Simulation summary

Task: estimate the r2SCAN+rVV10 result for a freestanding (001)-oriented Hf0.5Zr0.5O2 thin film 2 cation layers thick, cut from the ferroelectric orthorhombic Pca2_1 phase (spontaneous polarization along c, Hf/Zr/Hf/Zr plane sequence, 2 H2O/26 Å² adsorbed on each face, 1 H⁺/26 Å² shifted from the + face to the − face) (remark: not checked against measurements).
Answer: mean cation–O bond length for 3-coordinate O on the negatively polarized surface 2.11 Å, mean Bader charge on O atoms coordinated to 3 cations on the negatively poled surface -1.32 e, average M–OH bond length for OH attached to 1 metal center at the P− surface 2.10 Å, average Bader charge of OH coordinated to 1 cation on the negatively polarized surface -0.70 e, mean distance from OH to its 2 neighboring cations at the surface with negative polarization charge 2.17 Å and mean Bader charge of μ_2-OH on the face at the negative end of the polarization -0.68 e

Q: What does r2SCAN+rVV10 give for a freestanding (111)-oriented HfO2 thin film 5 cation layers thick, cut from the ferroelectric orthorhombic Pca2_1 phase (Ps along c, 2 × (OH⁻ on the + face, H⁺ on the − face) adsorbed per cell of area 45 Å²) (remark: not checked against measurements)?
A: The average M–O_3c bond length on the positive polar face is 2.15 Å, the average Bader charge on O atoms bonded to 3 cations at the positively polarized surface is -1.34 e, the average M–O_4c bond length on the positive polar face is 2.18 Å, the average Bader charge on O atoms bonded to 4 cations at the positively polarized surface is -1.33 e, the d_avg(OH–cation) for 2-fold coordination at the positive polar surface is 2.21 Å and the average QTAIM charge of OH with 2 cation neighbors at the surface with positive polarization charge is -0.71 e.

Q: What does r2SCAN+rVV10 give for a freestanding (101)-oriented ZrO2 thin film 8 cation layers thick, cut from the ferroelectric orthorhombic Pca2_1 phase (c-axis polarization, 3 NH3 added to each side of the slab, in-plane cell area 37 Å²) (remark: not checked against measurements; it may have no barrier to the lower form; only metastable)?
A: The mean cation–O bond length for 3-coordinate O on the negatively polarized surface is 2.12 Å, the mean Bader charge on O atoms coordinated to 3 cations on the negatively poled surface is -1.33 e, the average M–OH bond length for OH attached to 1 metal center at the P− surface is 2.14 Å and the average Bader charge of OH coordinated to 1 cation on the negatively polarized surface is -0.73 e.